Calculated properties

Task: estimate the r2SCAN+rVV10 result for an N atom (in Cl2H2NSi; bonded to 2 H and Si; donating an H bond to N) of the adsorbed product of the step N-SiCl3* + NH3 → N-SiCl2(NH2)* + HCl (earlier: SiCl4 binds at N-H and loses Cl as HCl) on β-Si3N4(0001) surface with 6.0 NH2 and 6.0 NH groups per nm² (coverage 0.67 per nm²) (remark: the product may have lower forms).
Answer: d_min(N–H) 1.01 Å, largest bond length d(N–H) 1.02 Å, bond length d(N-Si) 1.69 Å, length of the hydrogen bond donated to nitrogen, measured between H and the acceptor 2.08 Å and vertical distance above the highest heavy atom of the adsorbate-free surface 2.0 Å